DFT results

Q: What does r2SCAN-D4//ωB97X-D3(BJ) give for dissociative ionization of gaseous Rh(O<sub>2</sub>CH)<sub>2</sub> to Rh(O<sub>2</sub>CH)⁺ + O<sub>2</sub>CH + 2e⁻ by electron impact (remark: not checked against measurements)?
A: The minimum energy thermochemically required for the reaction at 0 K is 12.19 eV.

Task: estimate the r2SCAN-D4//ωB97X-D3(BJ) result for the gas-phase ion-pair formation e⁻ + HNMe2 → NHMe⁺ (rearranged) + CH3⁻ + e⁻ (parent molecule: dimethylamine) (remark: not checked against measurements).
Answer: minimum energy thermochemically required for the reaction at 0 K 9.38 eV

Task: estimate the ωB97M-V//ωB97X-D3(BJ) result for the gas-phase ion-pair formation e⁻ + ZnMe → Zn⁺ + CH3⁻ + e⁻ (remark: not checked against measurements).
Answer: minimum energy thermochemically required for the reaction at 0 K 10.02 eV

Task: estimate the PBE0-D3(BJ)//ωB97X-D3(BJ) result for the appearance of I⁺ from gaseous SiI<sub>3</sub> under electron impact (co-products: SiI<sub>2</sub> + 2 e⁻) (remark: not checked against measurements).
Answer: minimum energy thermochemically required for the reaction at 0 K 12.13 eV

Task: estimate the ωB97M-V//ωB97X-D3(BJ) result for the gas-phase dissociative electron attachment e⁻ + AlH2(NHtBu) → AlH2⁻ + NHtBu (remark: not checked against measurements).
Answer: minimum energy thermochemically required for the reaction at 0 K 3.32 eV

Task: estimate the PBE0-D3(BJ)//ωB97X-D3(BJ) result for the gas-phase ion-pair formation e⁻ + SnMe3I → SnMe3⁺ + I⁻ + e⁻ (remark: not checked against measurements).
Answer: minimum energy thermochemically required for the reaction at 0 K 6.40 eV

Q: What does r2SCAN-D4//ωB97X-D3(BJ) give for the gas-phase dissociative ionization e⁻ + ZrH2Cl2 → ZrHCl2 + H⁺ + 2 e⁻ (remark: not checked against measurements)?
A: The minimum energy thermochemically required for the reaction at 0 K is 16.53 eV.

Q: What does r2SCAN-D4//ωB97X-D3(BJ) give for dissociative ionization of gaseous Fe(CO)(NO)<sub>2</sub> to Fe(CO)(NO)⁺ + NO + 2e⁻ by electron impact (remark: not checked against measurements; a ground state's spin is unsure)?
A: The minimum energy thermochemically required for the reaction at 0 K is 10.12 eV.